- La2Ag3Au in Pmm2: r2SCAN volumetric mass density 8.995 g cm⁻³, mean nearest-neighbour (NN) spacing 2.929 Å, lattice constant a 3.715 Å, unit cell dimension b 4.778 Å, lattice constant c 8.305 Å, mean distance between the gold site and the 9 closest atoms 3.116 Å
- AsS in C2/c, at p = 4.5 GPa: rev-vdW-DF2 (remark: doubtful) CBM effective mass 0.45 m0
- PuIn3 in Pm-3m: r2SCAN formation energy per atom -0.42 eV per atom
- In7Pb5 in Pmm2: PET-MAD-S 1.6 (machine-learned potential) formation energy per atom 0.01 eV per atom
- Nb3Pd2 in I4/mmm: rMS-RPBEl electronic density of states near the Fermi level (within about 0.2 eV) 0.741 states/eV per atom
- hexagonal VB2, at the lattice parameters of MnB2: HSE06 electronic density of states near the Fermi level (within about 0.4 eV) 0.257 states/eV per atom
- Mg2GdAg in I4/mmm, at p = 4.5 GPa: MACE-MPA-0 (machine-learned potential) V/N 21.0 Å³ per atom
- MgTaCo2 in Fm-3m, at the lattice parameters of MgTaIr2: MN12-SX net magnetic moment μ 0.41 Bohr magnetons per atom
- MgPb2Sn3Te5Se in Cm: PET-MAD-S 1.6 (machine-learned potential) V/N 31.9 Å³ per atom
- CoPd4Ni2Cu in P4mm, -1% biaxial strain in the (001) plane: PBEsol+DMFT largest local d moment surviving at long times in the paramagnet 1.841 μB, largest instantaneous d-electron local moment 1.976 μB
- YFe2Sn2 in I4/mmm: WC electronic density of states near the Fermi level (within about 0.2 eV) 0.556 states/eV per atom, spin polarization P close to the Fermi level -30.97 %, largest local magnetic moment (spin contribution) 2.627 μB
- HfTiSnS6 in R-3, R-3 ordered phase, 100% dissimilar pairs: M11 calculated bandgap energy 6.44 eV
- BaYAlO4 in I4mm: r2SCAN (remark: without LO-TO splitting) ω_max(Γ) 727 cm⁻¹
- ZrNi2Ge in P6_3/mmc, ε_biax = +0.8% in the (0001) plane: r2SCAN out-of-plane strain normal to (0001) -0.589 %
- NiAuSn in F-43m: r2SCAN formation energy per atom 0.13 eV per atom
- CuPN2 in I-42d: DD-PBE0 calculated minimum direct band gap 3.545 eV